First-principles data

When Ba2TlNbO6 (space group #148) (+1.6% axial strain in the [0001] direction) is calculated with TASK (remark: doubtful), the hole mass (harmonic mean over directions) is 0.692 m_e.

When C10H10O2S2 (space group C2/c) (+0.75% biaxial strain in the (010) plane) is calculated with HSE06+D3 (remark: doubtful), the hole mass (harmonic mean over directions) is 3.760 m_e.

When ordered Si0.1Ge0.9 (space group #119) is calculated with r2SCAN meta-GGA, the hole mass (harmonic mean over directions) is 0.074 m_e.

When C6H8N8O8 (space group C2/m) (at 1.5 GPa) is calculated with r2SCAN+D3(BJ), the hole mass (harmonic mean over directions) is 1.158 m_e.

We ran DFT (PBEsol) on M-type lutetium tantalate (space group #15) ((100) in-plane biaxial strain of +2%, no out-of-plane cell relaxation) and found that its hole mass (harmonic mean over directions) is 1.710 m_e, its energy relative to the unstrained cell is 10.81 meV/atom and its mean in-plane stress, positive in tension is 7.436 GPa.

We ran GLLB-SC on Ca2CN2H2 (space group #164) (lattice fixed to that of Sr2CN2H2) and found that its hole mass (harmonic mean over directions) is 1.654 m_e.

We ran GFN1-xTB (tight binding) on AlB4N5 (space group I-4m2) (remark: doubtful) and found that its hole mass (harmonic mean over directions) is 1.921 m_e.

We ran r2SCAN+D3(BJ) on WMo2Se6 (space group P-6m2) and found that its hole mass (harmonic mean over directions) is 1.056 m_e.

When Mg3SnSeTe3 (space group R3m) is calculated with r2SCAN meta-GGA, the hole mass (harmonic mean over directions) is 0.448 m_e.

We ran r2SCAN meta-GGA on LaMgPO (space group #166) and found that its hole mass (harmonic mean over directions) is 0.718 m_e.

We ran DFT (PBEsol) on CaMg5Se6 (space group #12) and found that its hole mass (harmonic mean over directions) is 0.355 m_e, its shear modulus (Hill average) is 40.56 GPa, its Young's modulus (Hill average) is 99.99 GPa, its Poisson's ratio (Hill average) is 0.233 and its longitudinal speed of sound in a polycrystal is 5.283 km/s.

We ran TM on CS14 (space group #166) and found that its hole mass (harmonic mean over directions) is 3.304 m_e.